{"formula": "a-Ga-Zn-O (cation ratio Ga:Zn = 1:2)", "case": "Zn atom (neighbours O at 1.93, 1.93 and 1.99 Å; H at 1.70 Å; nearest metal Ga at 2.95 Å; 1.7 Å from the defect) at interstitial H (charge -1; as H on metal; nearest metals Zn at 1.7 Å, Ga at 1.7 Å, Ga at 2.7 Å, Zn at 2.8 Å and Zn at 3.1 Å)", "xc": "r2SCAN ΔSCF", "remark": "not checked against measurements; a learned potential made the glass; usually not the lowest form at this charge; without the cell's charged background, about 0.2 eV higher per unit of positive charge", "Zn 2p XPS binding energy shift vs. the mean over Zn atoms in the defect-free film [eV]": 0.14}
{"formula": "amorphous indium gallium zinc oxide with an atomic ratio of In:Ga:Zn = 5:1:6", "case": "Zn atom (neighbours O at 1.95, 1.97 and 1.98 Å; H at 1.66 Å; nearest metal Zn at 2.92 Å; 1.66 Å from the defect) at an O vacancy holding two H (charge +2; as one H on metal and a hydroxyl; the missing O was bonded to 1 In and 2 Zn; nearest metals Zn at 1.9 Å, Zn at 2.0 Å, In at 2.2 Å, Zn at 2.7 Å and Zn at 3.1 Å)", "xc": "r2SCAN ΔSCF", "remark": "not checked against measurements; a learned potential made the glass; without the cell's charged background, about 0.2 eV higher per unit of positive charge", "Zn 2p XPS binding energy shift vs. the mean over Zn atoms in the defect-free film [eV]": 0.07}
{"formula": "a-Ga-Zn-O (cation ratio Ga:Zn = 1:1)", "case": "Zn atom (with a share of the trapped electrons; neighbours O at 1.96, 2.08 and 2.09 Å; nearest metal Zn at 2.39 Å; 1.78 Å from the defect) at an O vacancy holding one H (charge -1; as H on metal; the missing O was bonded to 1 Ga and 3 Zn; nearest metals Zn at 1.7 Å, Ga at 1.7 Å, Zn at 1.8 Å, Zn at 2.1 Å and Zn at 3.7 Å)", "xc": "r2SCAN ΔSCF", "remark": "not checked against measurements; a learned potential made the glass; it may ionize in a larger cell; metals trap two of the electrons; without the cell's charged background, about 0.2 eV higher per unit of positive charge", "Zn 2p XPS binding energy shift vs. the mean over Zn atoms in the defect-free film [eV]": -0.67}
{"formula": "a-In-Zn-O (cation ratio In:Zn = 1:1)", "case": "Zn atom (neighbours O at 1.89, 1.97 and 2.06 Å; H at 1.60 Å; nearest metal Zn at 2.80 Å; 1.6 Å from the defect) at interstitial H (charge -1; as H on metal; nearest metals Zn at 1.6 Å, In at 2.0 Å, Zn at 2.4 Å, Zn at 2.7 Å and Zn at 3.1 Å)", "xc": "LAK ΔSCF on r2SCAN geometries", "remark": "not checked against measurements; a learned potential made the glass; usually not the lowest form at this charge; includes a lasting rearrangement of the glass; without the cell's charged background, about 0.2 eV higher per unit of positive charge", "Zn 2p XPS binding energy shift vs. the mean over Zn atoms in the defect-free film [eV]": -0.19}